Simulation summary

TiAl3-type Pd3In (space group I4/mmm), Re substituting for Pd (site 2 of 2), 1 in 24; DFT-PBEsol; density of states within about 0.4 eV of the Fermi level: 0.601 states/eV per atom
TaIrRhZn (space group I-4m2), neutral tantalum vacancy, 32-atom cell; r2SCAN+SOC; density of states within about 0.4 eV of the Fermi level: 0.380 states/eV per atom
Y₃RhGa₃Si₂ (space group P31m), neutral gallium-on-yttrium antisite defect, 27-atom cell; DFT (r2SCAN); density of states within about 0.4 eV of the Fermi level: 0.302 states/eV per atom
Zn3GeSb4 (space group I-42m), neutral Zn vacancy (site 1 of 2), 32-atom cell; hybrid DFT (HSE06); density of states within about 0.4 eV of the Fermi level: 0.396 states/eV per atom
ZrNi₂Ge₃ (space group I4/mmm), bismuth atom occupying a germanium lattice site (5-fold site), 1 in 12; DFT (r2SCAN); density of states within about 0.4 eV of the Fermi level: 0.410 states/eV per atom
La₈Ge₃AsTe₄ (space group R-3m), neutral tellurium vacancy (site 2 of 2), 32-atom cell; DFT-PBEsol; density of states within about 0.4 eV of the Fermi level: 0.413 states/eV per atom
AgInBi (space group F-43m), neutral Ag vacancy, 24-atom cell; DFT-PBEsol; density of states within about 0.4 eV of the Fermi level: 0.522 states/eV per atom
Ti2Sn (space group P63/mmc), Al substituting for Sn, 1 in 12; DFT (r2SCAN) (remark: doubtful: the average over energy may be far from the value at the Fermi level itself, and can even change the other way); density of states within about 0.4 eV of the Fermi level: 0.791 states/eV per atom